Calculated properties

* Ag$_2$MgTe$_2$ (P$\bar{3}$m1): HSE06 with spin-orbit coupling where it matters, at 300 K density-of-states mass of the holes in HSE06 1.70 mₑ, density-of-states mass of the electrons in HSE06 0.77 mₑ
* Mo$_3$N$_2$ (R$\bar{3}$m): DFT-PBEsol bulk modulus 347 GPa
* HfW2N4 (Pnnm), (110) surface: DFT (r2SCAN) surface energy 2.5 J/m2
* InF$_3$ (Cmcm), temperature: 300: Boltzmann equation in r²SCAN mean lattice thermal conductivity at 300 K by the Boltzmann equation in r2SCAN 2.12 W/(m K), lattice thermal conductivity in its worst direction at 300 K by the Boltzmann equation in r2SCAN 1.74 W/(m K), ratio of the best direction's lattice thermal conductivity to the worst's at 300 K by the Boltzmann equation in r2SCAN 1.47, mean width of the phonons, as a share of their frequency, in r2SCAN at 300 K 5.0 %, share of the lattice thermal conductivity that is tunnelling between modes in r2SCAN at 300 K 21 %